Computed values

DFT (r2SCAN) predicts that a neutral cadmium-site vacancy (V_Cd) (site 3 of 3) in ordered Cd0.75Zn0.25Se0.5Te0.5 (Pm, No. 6) (supercell of 32 atoms) has a mean outward shift of the defect site's first shell of neighbours of -0.274 Å and a largest shift of a host atom of 0.369 Å. DFT (r2SCAN) predicts that a neutral tin-site vacancy (V_Sn) (site 1 of 5) in Sn12ScLa3 (P4/mmm, No. 123) (supercell of 32 atoms) has a mean outward shift of the defect site's first shell of neighbours of -0.031 Å and a largest shift of a host atom of 0.171 Å. hybrid DFT (HSE06) gives a neutral Se vacancy (next to 4 Zn) in Be2CdZn2Se5 (R3m) (40-atom cell) a mean outward shift of the defect site's first shell of neighbours of -0.297 Å and a largest shift of a host atom of 0.698 Å. DFT (r2SCAN) gives a neutral Y vacancy (11-fold site) in Y6AlSb2 (P-62m) (27-atom cell) a mean outward shift of the defect site's first shell of neighbours of -0.024 Å and a largest shift of a host atom of 0.410 Å.